Computed values

| formula | symmetry | system | method | remark | result |
|---|---|---|---|---|---|
| bixbyite diindium trioxide | #206 | N atom occupying an O lattice site (N_O), M_tot = 1 μ_B at q = 0, M_tot = 0 μ_B at q = -1 | DD-r2SCAN | the host also self-traps holes; such values missed their lab check | vertical emission energy for radiative hole capture at charge state -1 1.52 eV |
| cubic carbon | #227 | substitutional Pt impurity (Pt_C), M_tot = 0 μ_B at q = +2, M_tot = 1 μ_B at q = +1 | HSE06 | such energies were too low in their lab check | vertical emission energy for radiative electron capture at charge state +2 3.85 eV; E_opt (vertical), electron photoionization to the conduction band from charge +1 4.40 eV; vertical emission energy for radiative hole capture at charge state +1 0.90 eV; vertical optical ionization energy, hole to the valence band, initial charge state +2 1.44 eV |
| 4H-carborundum | #186 | H-O pair (H_i–O_i), total spin moment of 1 μB in the 0 charge state and 0 μB in the -1 charge state, with a metastable structure in the 0 charge state | DD-r2SCAN | one charge is never the lowest (negative U); such values missed their lab check | vertical emission energy for radiative electron capture at charge state 0 1.98 eV; E_opt (vertical), electron photoionization to the conduction band from charge -1 3.18 eV; vertical emission energy for radiative hole capture at charge state -1 0.33 eV; vertical optical ionization energy, hole to the valence band, initial charge state 0 1.53 eV |
| elemental silicon | - | As-Cl pair (As_Si–Cl_i), M_tot = 0 μ_B at q = +2, M_tot = 1 μ_B at q = +1 | DD-r2SCAN | one charge is never the lowest (negative U); the pair isn't bound at some charges; such values missed their lab check | vertical emission energy for radiative electron capture at charge state +2 0.44 eV; E_opt (vertical), electron photoionization to the conduction band from charge +1 0.87 eV; vertical emission energy for radiative hole capture at charge state +1 0.28 eV; vertical optical ionization energy, hole to the valence band, initial charge state +2 0.71 eV |
| beta-gallium sesquioxide | #12 | Ca-vacancy pair (Ca_Ga–V_O), Ga site with 6 O neighbours at a mean 2.00 Å and O site with 3 Ga neighbours at a mean 1.87 Å, magnetic moment 1 μ_B at q = 0 and 0 μ_B at q = -1, metastable configuration at q = 0 | DD-r2SCAN | one charge is never the lowest (negative U); the host also self-traps holes; such values missed their lab check | vertical emission energy for radiative hole capture at charge state -1 1.59 eV; vertical optical ionization energy, hole to the valence band, initial charge state 0 4.61 eV |
| wurtzite AlN | P63mc | C on N's site next to a vacancy of Al, net spin 1 μB at charge +3 and 0 μB at charge +2 | DD-r2SCAN | it has rearranged away from the named sites; the same atoms are lower as another defect; an unsure charge correction; such values missed their lab check | vertical emission energy for radiative electron capture at charge state +3 3.88 eV; E_opt (vertical), electron photoionization to the conduction band from charge +2 6.11 eV; vertical emission energy for radiative hole capture at charge state +2 0.54 eV; vertical optical ionization energy, hole to the valence band, initial charge state +3 2.77 eV |
| alpha-quartz silicon(IV) oxide | - | C-F pair (C_O–F_O), total spin moment of 1 μB in the +2 charge state and 0 μB in the +1 charge state, with a metastable structure in the +1 charge state | HSE06 | one charge is never the lowest (negative U); the pair isn't bound at some charges; such energies were too low in their lab check | vertical emission energy for radiative electron capture at charge state +2 2.77 eV; E_opt (vertical), electron photoionization to the conduction band from charge +1 7.39 eV; vertical emission energy for radiative hole capture at charge state +1 0.43 eV; vertical optical ionization energy, hole to the valence band, initial charge state +2 5.05 eV |
| wurtzite GaN | P63mc | Mn on Ga's site next to a vacancy of N, net spin 4 μB at charge +3 and 3 μB at charge +2 | DD-r2SCAN | a lower electronic state was found; such values missed their lab check | vertical emission energy for radiative electron capture at charge state +3 2.27 eV; vertical optical ionization energy, hole to the valence band, initial charge state +3 1.42 eV |
| monoclinic zirconium(IV) oxide | - | Ga atom occupying a Zr lattice site (Ga_Zr), M_tot = 3 μ_B at q = +2, M_tot = 2 μ_B at q = +1 | r2SCAN | the same atoms are lower as another defect; one charge would lose its carrier to a band; such energies were too low in their lab check | vertical emission energy for radiative electron capture at charge state +2 3.73 eV |
| cubic boron monoarsenide | #216 | Mn atom occupying a B lattice site (Mn_B), M_tot = 3 μ_B at q = +1, M_tot = 4 μ_B at q = 0 | DD-r2SCAN | may be a broken-symmetry spin state; such values missed their lab check | vertical emission energy for radiative electron capture at charge state +1 1.71 eV; E_opt (vertical), electron photoionization to the conduction band from charge 0 1.86 eV; vertical optical ionization energy, hole to the valence band, initial charge state +1 0.17 eV |
| hafnium zirconate | #7 | Sc atom occupying a Hf lattice site (Sc_Hf), M_tot = 2 μ_B at q = +1, M_tot = 1 μ_B at q = 0 | HSE06 | the same atoms are lower as another defect; such energies were too low in their lab check | vertical emission energy for radiative electron capture at charge state +1 3.84 eV |
| monoclinic HfO2 | P21/c | interstitial W, net spin 0 μB at charge +6 and 1 μB at charge +5 | HISS | an unsure charge correction; such values missed their lab check | vertical emission energy for radiative electron capture at charge state +6 4.25 eV; E_opt (vertical), electron photoionization to the conduction band from charge +5 6.29 eV |